Simulation summary

| crystal | symmetry | system | theory | result |
|---|---|---|---|---|
| LiMoOS | R3m, No. 160 | - | SCAN | density of states within about 0.2 eV of the Fermi energy 0.348 states/eV per atom; average Fermi velocity 4.974 10⁵ m/s |
| HfSe2SnTe2 | Pm, No. 6 | biaxial ε∥ = +2.4%, (100) plane | rVV10 | density of states within about 0.2 eV of the Fermi energy 0.332 states/eV per atom |
| rutile-type O2W | - | - | LDA | density of states within about 0.2 eV of the Fermi energy 0.299 states/eV per atom |
| GeNbSiZr | Pmm2, No. 25 | - | GGA-PBE | density of states within about 0.2 eV of the Fermi energy 0.479 states/eV per atom |